DFT results

Within vdW-DF3-opt1, Ca₂Pt₂GaSn₃ (space group Cm, no. 8) is found to have an electronic density of states near the Fermi level (within about 0.4 eV) of 0.353 states/eV per atom.
The neutral iridium vacancy (V_Ir) in Hf₂IrAl₃ (space group R3̄m, no. 166) (24-atom cell) was studied in OFR2, where its electronic density of states near the Fermi level (within about 0.4 eV) equals 0.692 states/eV per atom.
Within AM05, bismuth on the antimony site (Bi_Sb) (4-fold site) in Ca₂Rh₄InSb₃ (space group C222, no. 21) (1 in 9) is found to have an electronic density of states near the Fermi level (within about 0.4 eV) of 0.604 states/eV per atom.
Sc₆CoTe₂ (space group P6̄2m, no. 189) was studied in DFT (PBEsol), where its electronic density of states near the Fermi level (within about 0.4 eV) equals 1.094 states/eV per atom.
Cd substituting for Ag in ScPt2Ag (space group I4/mmm) (1 in 8) was studied in r2SCAN+SOC, where its electronic density of states near the Fermi level (within about 0.4 eV) equals 0.326 states/eV per atom.
Lithium on the copper site (Li_Cu) (site 2 of 5) in NiAg₂Cu₅ (space group R3m, no. 160) (20% Li) was studied in N12, where its electronic density of states near the Fermi level (within about 0.4 eV) equals 0.442 states/eV per atom, its total spin magnetic moment of the cell equals 0.002 μB and its maximum site-projected spin moment equals 0.002 μB.
Within r2SCAN+SOC, neutral interstitial carbon (Cᵢ) in Pd₅CuSe₈ (space group I4̄m2, no. 119) (28-atom cell) is found to have an electronic density of states near the Fermi level (within about 0.4 eV) of 0.448 states/eV per atom.
CaNb2Ru3 (space group P4/mmm) was studied in mBEEF, where its electronic density of states near the Fermi level (within about 0.4 eV) equals 0.598 states/eV per atom.
Tantalum on the niobium site (Ta_Nb) in Nb₂Cr₃Fe (space group R3̄m, no. 166) (1 in 8) was studied in DFT (PBEsol), where its electronic density of states near the Fermi level (within about 0.4 eV) equals 1.296 states/eV per atom, its electron spin polarization in an energy window around E_F equals 6.24 %, its total spin magnetic moment of the cell equals 5.601 μB and its maximum site-projected spin moment equals 0.916 μB.
The neutral oxygen vacancy (V_O) in Mn₂ZnO₆ (space group P3̄1m, no. 162) (27-atom cell) was studied in HSE06 hybrid DFT, where its electronic density of states near the Fermi level (within about 0.4 eV) equals 0.122 states/eV per atom, its electron spin polarization in an energy window around E_F equals 99.74 %, its total spin magnetic moment of the cell equals 14 μB and its maximum site-projected spin moment equals 2.647 μB.
Within rev-vdW-DF2, ordered Ni₅AlSe₀.₅S₁.₅ (space group Amm2, no. 38) is found to have an electronic density of states near the Fermi level (within about 0.4 eV) of 0.575 states/eV per atom and an alloy formation enthalpy from the I4/mmm parent compounds Ni₅AlSe₂ and Ni₅AlS₂ of -0.763 meV/atom.
Within r2SCAN meta-GGA, the neutral copper vacancy (V_Cu) (next to 4 Ag and 8 Cu) in AgCu₃ (space group P4/mmm, no. 123) (32-atom cell) is found to have an electronic density of states near the Fermi level (within about 0.4 eV) of 0.283 states/eV per atom.